formula, space group, case, theory, remark, mean density of states in a window of roughly ±0.4 eV centred on E_F [states/eV per atom]
ThSi2-type YSi2, -, "tin-on-yttrium substitution, substituted fraction x = 1/10", HSE, -, 0.362
TaPt9Cu2, "P4/mmm, tetragonal", "molybdenum-on-tantalum substitution, substituted fraction x = 1/4", HSE12, -, 0.574
BaHf3N4, "P6_3/mmc, hexagonal", -, HSE, -, 0.229
Ti2Ni4CdGa, "P4/mmm, tetragonal", "germanium-on-gallium substitution, substituted fraction x = 1/4", HSE, doubtful: it relaxed to a cell whose proportions differ from the given one's by over 8%, 0.559